PBEsol predicts that the (10-10) surface of Sc6RuGa2 (P-62m) (19.8 Å film) has a surface energy per unit area of 1.39 J m-2. SCAN+rVV10 gives a (100)-oriented surface of Ag₂GaY₈ (C2/m) (t_film = 8.4 Å) (remark: doubtful: it includes the strain energy of another functional's geometry) a surface energy per unit area of 1.36 J m-2. r2SCAN+rVV10 gives a (100)-oriented surface of AuNb₂ (P4/nmm) (t_film = 5.0 Å) a surface energy per unit area of 2.45 J m-2. PET-MAD-S 1.6+D3(BJ) (machine-learned potential) gives a (112̄0)-oriented surface of MgS₃SeZn₃ (P3m1) (t_film = 3.9 Å) a surface energy per unit area of 0.56 J m-2. r2SCAN+rVV10 gives a (001)-oriented surface of Co₄FeNi₇ (P1̄) (t_film = 18.0 Å) (remark: doubtful: it includes the strain energy of another functional's geometry) a surface energy per unit area of 2.61 J m-2. MACE-MPA-0 (machine-learned potential) predicts that a (100)-oriented surface of NpOS (P4/nmm) (t_film = 9.4 Å) has a surface energy per unit area of 0.91 J m-2. PBEsol predicts that a (110)-oriented surface of Mo₃V₅ (P4/mmm) (t_film = 4.3 Å) has a surface energy per unit area of 2.94 J m-2. PET-OMAD-S (machine-learned potential) gives a (001)-oriented surface of Ag₃Au₂ (C2/m) (t_film = 13.6 Å) a surface energy per unit area of 1.26 J m-2. SevenNet-l3i5 (machine-learned potential) predicts that a (001)-oriented surface of Mn₄P₂Sc (P4₂/mnm) (t_film = 9.1 Å) has a surface energy per unit area of 2.13 J m-2. optB88-vdW predicts that a (110)-oriented surface of Ba₂GaSn₆ (Fm3̄m) (t_film = 14.4 Å) (remark: doubtful: it includes the strain energy of another functional's geometry) has a surface energy per unit area of 0.47 J m-2. r2SCAN predicts that the (100) surface of LaPtPdGa2 (P4/nmm) (4.3 Å film) has a surface energy per unit area of 1.18 J m-2. r2SCAN predicts that the (110) surface of VPt4 (I4/m) (13.0 Å film) has a surface energy per unit area of 2.31 J m-2. optB88-vdW gives a (100)-oriented surface of Ni₅Ta (C2/m) (t_film = 11.4 Å) (remark: doubtful: it includes the strain energy of another functional's geometry) a surface energy per unit area of 2.77 J m-2. PET-OMAD-S (machine-learned potential) predicts that a (101̄0)-oriented surface of Al₃Hf₃Pd₂Rh (P6̄2m) (t_film = 12.4 Å) has a surface energy per unit area of 1.97 J m-2. r2SCAN gives a (110)-oriented surface of Al₂NbNi (P4/mmm) (t_film = 10.1 Å) a surface energy per unit area of 1.91 J m-2. r2SCAN+SOC gives the (100) surface of Nb3Si2 (P4/mbm) (6.7 Å film) (remark: doubtful: it includes the strain energy of another functional's geometry) a surface energy per unit area of 2.66 J m-2.